Calculated properties

With PET-OMat-S (machine-learned potential), we obtain for LiCrTe2 [R-3m] (remark: doubtful: the cell is unstable against strain in DFT) an elastic constant C11 of 54.41 GPa, an elastic constant C12 of 17.17 GPa, an elastic constant C13 of 20.64 GPa, an elastic constant C33 of 101.0 GPa and an elastic constant C44 of -6.09 GPa.

With vdW-DF-C09, we obtain for WCl6 [R-3] (at 1.5 GPa) a hole mass (harmonic mean over directions) of 0.718 m_e.

Calculations on Y2InC [P6_3/mmc] with SevenNet-l3i5 (machine-learned potential) yield a shear modulus (Hill average) of 39.19 GPa, a Young's modulus (Hill average) of 100.5 GPa, an elastic constant C11 of 135.4 GPa, an elastic constant C12 of 63.24 GPa, an elastic constant C13 of 41.51 GPa and an elastic constant C33 of 131.0 GPa.

With GGA-PBEsol, we obtain for TiMoAuAl5 [Pmm2] (remark: without LO-TO splitting) a highest zone-center phonon frequency of 374 cm⁻¹.

Calculations on CoRu2Cu [P4/mmm] with PBEsol+DMFT yield a largest lasting moment of a d shell in the paramagnet of 0.533 μB, a largest instantaneous moment of a d shell of 1.600 μB and a mass enhancement of the quasiparticles of 1.575.

Calculations on Hg2MgTe3 [I4/mmm] with r²SCAN yield a volume of 27.9 Å³ per atom.

With r²SCAN, we obtain for SnNi3S4 [P-43m] a density of states within about 0.2 eV of the Fermi level of 0.877 states/eV per atom, a shear modulus (Hill average) of 24.70 GPa, a Young's modulus (Hill average) of 64.21 GPa, an elastic constant C11 of 92.13 GPa, an elastic constant C12 of 34.01 GPa and an elastic constant C44 of 22.16 GPa.

Calculations on Rh3IrAl4 [P4/mmm] (+1% biaxial strain in the (110) plane) with CHGNet 0.3.0 (machine-learned potential) yield an energy relative to the unstrained cell of 1.691 meV/atom and a mean in-plane stress, positive in tension of 1.911 GPa.

With r²SCAN, we obtain for Pd2AuAgSn4 [P-3m1] (+0.5% uniaxial strain along [0001]) a mean transverse strain of -0.169 %.

With r²SCAN, we obtain for Sc2In3YP6 [P3m1] (remark: doubtful) a formation energy of -0.84 eV per atom.

Calculations on Ni2CuSn [Amm2] (on the lattice of Ni2AgSn) with SCAN yield a density of states within about 0.2 eV of the Fermi level of 0.700 states/eV per atom.

Calculations on Sr2CdAl7 [P-4m2] with GGA-PBEsol yield a density of states within about 0.2 eV of the Fermi level of 0.224 states/eV per atom.

Calculations on WMo2Ni2 [I4mm] (-2.4% uniaxial strain along [001]) with LDA yield a density of states within about 0.2 eV of the Fermi level of 0.351 states/eV per atom.

Calculations on MgZn4O5 [Immm] with GGA-PBEsol yield a shear modulus (Hill average) of 77.15 GPa, a Young's modulus (Hill average) of 202.7 GPa, a Poisson's ratio (Hill average) of 0.314, a longitudinal speed of sound in a polycrystal of 6.730 km/s and a transverse speed of sound in a polycrystal of 3.506 km/s.

With GGA-PBEsol, we obtain for Pb3MgO [Pm-3m] a lowest optical phonon at the zone centre (negative if imaginary) of 41.33 cm⁻¹.

With r²SCAN, we obtain for MgPb4S5 [R-3m] (-1% uniaxial strain along [11-20]) an energy relative to the unstrained cell of 0.518 meV/atom and a uniaxial stress, positive in tension of -0.639 GPa.